| Compound | Symmetry | Case | Theory | Result | measured |
|---|---|---|---|---|---|
| trilithium arsenide | P63/mmc, hexagonal | - | r2SCAN+rVV10 | theoretical density 2.51 g/cm^3; energy relative to competing phases -111 meV per atom; cohesive energy 2.80 eV per atom | density 2.42 g/cm³ (Na3As type) |
| BiIrO3 | C2/c, monoclinic | without spin polarization | r2SCAN+rVV10 | computed energy gap 0.0 eV | - |